First-principles data

| Crystal | Case | Functional | Remark | Principal component of A(⁶⁷Zn) with the smallest absolute value [MHz] | Middle ⁶⁷Zn A-tensor principal value (ordered by magnitude) [MHz] | ⁶⁷Zn principal hyperfine coupling constant (largest in magnitude) [MHz] |
|---|---|---|---|---|---|---|
| B4 ZnO | N atom occupying an O lattice site, charge +2, spin 1/2, about Cs symmetry, nucleus: Zn with 3 O at 1.95 to 1.96 Å and 1 N at 2.13 Å, 2.13 Å from the atom with the most spin, mean of 2 alike | HSE | this charge is never the stable one; the isotropic part lacks core polarization | 18.0 | 18.9 | 32.2 |